First-principles data

| formula | space group | method | remark | energy of mixing from Ba4O3 and Sr4O3 in the P-43m structure [meV/atom] |
|---|---|---|---|---|
| Ba3SrO3 | R3m, no. 160 | LAK | - | 6.927 |
| Ba2Sr2O3 | Cmm2, no. 35 | WC | doubtful: it includes the strain energy of another functional's geometry | 7.940 |